DD-PBE0 on HSE06 geometries gives P on Si's site next to a vacancy of Si in 4H-SiC [P63mc] (4H polytype, charge 0, spin 3/2, on the hexagonal site of Si and the quasi-cubic site of Si, about Cs symmetry, nucleus: C with 3 Si at 1.84 Å, 3.38 Å from the atom with the most spin, mean of 2 alike) an A_iso(¹³C) of 40.0 MHz, a b(¹³C) (where A∥ = a + 2b) of 18.4 MHz and an atomic spin population (Voronoi partitioning) of 0.632 electrons.